Within hybrid DFT (HSE06), the (100) facet of tetragonal AlIn4Sb5 [I-4m2] (4.6 Å slab) is found to have an electron affinity of 3.60 eV.
Within DFT (LDA), MgLa2Rh4Si3 [P-4m2] is found to have a density of states within about 0.4 eV of the Fermi level of 0.608 states/eV per atom.
Within hybrid DFT (HSE06), rhombohedral SnAgCl3 [R-3] is found to have a volume of 28.6 Å³/atom.
Within HISS, the (101) surface of Ta2Ge [I4/mcm] (4.0 Å film) is found to have a density of states within about 0.2 eV of the Fermi level of 0.561 states/eV per atom.
Within r²SCAN+SOC, the (100) facet of tetragonal CuGd2O4 [I4/mmm] (3.9 Å slab) is found to have a magnetic moment of 2.14 μB/atom.
Within DFT (PBEsol), the (10-11) facet of rhombohedral Ni4Co [R-3m] (6.3 Å slab) is found to have a surface energy of 2.76 J/m2.
Within hybrid DFT (HSE06), the (100) facet of tetragonal Cu2MgSiS4 [I-42m] (8.1 Å slab) is found to have an electron affinity of 4.44 eV.
Within DFT (r2SCAN), the (11-20) surface of BaGa2Ge2 [P-3m1] (10.8 Å film) is found to have a surface energy of 0.51 J/m2.
Within BEEF-vdW, a neutral vacancy on the Se sublattice (VSe) (site 1 of 3) in trigonal Pt3TeS2Se3 [P3m1] (36 atoms per supercell) is found to have a density of states within about 0.4 eV of the Fermi level of 0.273 states/eV per atom.
The (100) surface of InGaS2 [P21/m] (12.7 Å film) was studied in hybrid DFT (HSE06), where its calculated band gap equals 1.66 eV.
Within hybrid DFT (HSE06), Hf3AlN [Cmcm] is found to have a calculated band gap of 0.00 eV.
Within DFT (LDA), monoclinic Al2GaSb3 [Cc] (remark: doubtful: it includes the strain energy of another functional's geometry) is found to have a formation energy of -0.13 eV/atom.
tetragonal NiRhFeMo [I-4m2] was studied in DFT (r2SCAN), where its density of states within about 0.4 eV of the Fermi level equals 0.646 states/eV per atom, its spin polarisation near the Fermi level equals -17.50 % and its largest spin moment on one atom equals 2.873 μB.
Within r²SCAN+rVV10, a substitutional As impurity at the S site (AsS) (next to 2 Mo and 1 W) in a sheet of MoWS2Se2 (1 out of 12) (remark: doubtful: the cell isn't fully relaxed) is found to have a work function of 5.40 eV.
monoclinic Zn2HgMgSe3S [Cm] was studied in DFT (r2SCAN), where its formation energy equals -0.86 eV/atom.
A neutral vacancy on the Hf sublattice (VHf) (site 3 of 3) in monoclinic ZrHf3S6Se2 [Pm] (24 atoms per supercell, pure elements as reference) was studied in MACE-MPA-0+D3(BJ) (machine-learned potential), where its formation energy equals 6.69 eV.
Within GW (G₀W₀@PBE), 3R-CuCNS is found to have a calculated widest gap near the Fermi level of 3.115 eV and a calculated gap between filled and empty levels of 3.115 eV. Experiment gives it an optical gap of 3.6 eV (β, p-type, absorption edge at 345 nm, diffuse reflectance).
Within optPBE-vdW, a neutral vacancy on the Li sublattice (VLi) (3-fold site) in anticotunnite Li2S (48-atom supercell, Li-rich conditions) (remark: doubtful: it includes the strain energy of another functional's geometry) is found to have a formation energy of 3.01 eV.
A neutral Co-on-Ti antisite (CoTi) (next to 4 Co, 1 Rh and 9 Ti) in tetragonal CoRhTi4 [P4/mmm] (24 atoms per supercell) was studied in optPBE-vdW, where its density of states within about 0.4 eV of the Fermi level equals 0.995 states/eV per atom, its spin polarisation near the Fermi level equals 2.13 % and its largest spin moment on one atom equals 0.657 μB.
Within DFT (PBEsol), a substitutional Cd impurity at the Tl site (CdTl) in monoclinic TlSbP2S6 [P21] (1 out of 4) is found to have a net spin moment of the cell of 1 μB and a largest spin moment on one atom of 0.264 μB.
A substitutional Sc impurity at the Ir site (ScIr) in tetragonal IrBa2O4 [I4/mmm] (1 out of 5) was studied in DFT (LDA), where its density of states within about 0.4 eV of the Fermi level equals 0.404 states/eV per atom.
The (100) surface of K2ZnF4 [I4/mmm] (10.2 Å film) was studied in DFT (r2SCAN), where its electron affinity equals 1.12 eV.
Within hybrid DFT (HSE06), monoclinic VTiHf4N4 [Cm] is found to have a volume of 12.7 Å³/atom.
Within PBE0, a substitutional C impurity at the P site (CP) in monoclinic PtCs2P2 [C2/c] (1 out of 12) (remark: doubtful) is found to have a calculated widest gap near the Fermi level of 1.615 eV and a calculated gap between filled and empty levels of 1.615 eV.